Calculated properties

At the ωB97M-V/SMD//B3LYP-D4 with no outer waters level, aqueous [Fe(C2H3N3)2(H2O)4]²⁺ (octahedral, quintet, ligand bound by 2 ring N, protonated at ring N ×2; ligand, in any protonation state: 1,2,4-triazole) shows a Wiberg bond index (WBI) for Fe–N(ligand ring) of 0.20, a minimum iron–water Wiberg bond index of 0.14 and a maximum Fe–OH₂ Wiberg bond index of 0.15.